Calculated properties

The band of the antisymmetric Si-O stretch of O bonded to two Si (one mode per cell) at the reacting site after the step O-H* + SiMe3(NC4H8) → O-SiMe2(NC4H8)* + CH4 on α-cristobalite SiO2(101) slab bearing 4.9 single silanols (≡Si-OH) per square nanometer of surface (supercell cross-section 1.6 nm²) was studied in r2SCAN+rVV10 (remark: the product may have lower forms), where its avg. bond length (stretching bonds) equals 1.619 Å, its Cartesian force constant of the bonded pair projected onto the bond axis equals 26.2 eV/Å² and its assigned motion's contribution to the vibrational band equals 77 %.
The band of the Ge-Cl stretch of Cl bonded to Ge (one mode per cell) at the reacting site before the step Cl* + H* → HCl(g) (at two top atoms that face each other across a trough (Ge-Cl and Ge-H)) on otherwise H-saturated Si(110) surface (supercell cross-section 1.3 nm²) was studied in r2SCAN+rVV10, where its avg. bond length (stretching bonds) equals 2.205 Å and its Cartesian force constant of the bonded pair projected onto the bond axis equals 10.5 eV/Å².